DFT results

1. orthorhombic WRuCoPt in Pmmm, No. 47: DFT (PBEsol) (remark: without LO-TO splitting) highest phonon wavenumber at q = 0 (without LO–TO splitting) 220 cm-1
2. monoclinic Cu<sub>2</sub>CdSnS<sub>2</sub>Te<sub>2</sub> in C2, No. 5: MACE-MPA-0 (machine-learned potential) elastic Debye temperature θ<sub>D</sub> 197.4 K